Calculated properties

When zinc-blende aluminum arsenide is calculated with the relaxation of a second structure type (r2SCAN), the computed functional's gap in the rock-salt form is 0.00 eV.